DFT results

vdW-DF-C09 run on tetragonal yttrium oxyiodide (P4/nmm) finished: ΔE_f = -3.17 eV atom⁻¹
PBE+D3(BJ) run on W3S4Se2 (Cm) finished: ΔE_f = -0.82 eV atom⁻¹
DFT (PBE) run on polar orthorhombic zirconia (remark: doubtful: it includes the strain energy of another functional's geometry) finished: ΔE_f = -3.43 eV atom⁻¹ [experiment: ZrO2 (phase not stated): formation enthalpy -1098.2 kJ/mol, or -3.794 eV/atom]
DFT (PBE) run on orthorhombic Sc₄In₂YGaN₈ (Immm) finished: ΔE_f = -1.01 eV atom⁻¹
DFT-LDA run on monoclinic HfTiSe₂Te₂ (P2/m) (remark: doubtful: it includes the strain energy of another functional's geometry) finished: ΔE_f = -0.97 eV atom⁻¹
PET-MAD-S 1.6 (machine-learned potential) run on monoclinic Sc₃Al₂N₅ (C2/m) finished: ΔE_f = -1.85 eV atom⁻¹
r²SCAN+D3(BJ)-ATM run on Nb2O5 (Cm) (remark: doubtful: it includes the strain energy of another functional's geometry) finished: ΔE_f = -2.84 eV atom⁻¹ [experiment: Nb2O5 (phase not stated): formation enthalpy -463.2 kcal/mol (298 K)]
PBE+D3(BJ) run on hexagonal Sr₆AlInN₆ (P6̄) (remark: doubtful: it includes the strain energy of another functional's geometry) finished: ΔE_f = -0.69 eV atom⁻¹
DFT (PBEsol) run on orthorhombic Mg₃PSb (Cmme) finished: ΔE_f = -0.36 eV atom⁻¹
r²SCAN+rVV10 run on rhombohedral GeIn₂Te₄ (R3m), 2D form, 1-layer finished: ΔE_f = -0.24 eV atom⁻¹
PET-MAD-S 1.6 (machine-learned potential) run on orthorhombic NbVP₂ (Imm2) finished: ΔE_f = -0.99 eV atom⁻¹
PET-OMat-S (machine-learned potential) run on In₃Te₂S, 2D form finished: ΔE_f = -0.41 eV atom⁻¹